Calculated properties

Formula & Space group & Functional & Calculated G₀W₀ quasiparticle band gap [eV] \\
\hline
MoSb2O6 & C2/m & G₀W₀@r2SCAN & 3.06 \\